Computed values

| Compound | Case | Functional | Titanium–carboxyl oxygen bond length [Å] | Ti–O(oxido) bond length [Å] | Shortest Ti–O(water) distance [Å] | Longest Ti–O(H2O) bond [Å] |
|---|---|---|---|---|---|---|
| aqueous [TiO(C4H6O5)(H2O)4]²⁺ | distorted octahedral, singlet, ligand bound by 1 carboxyl O, protonated at alcohol O and carboxyl O ×2; ligand, in any protonation state: L-malate | B3LYP-D4/C-PCM with no outer waters | 2.439 | 1.611 | 2.048 | 2.086 |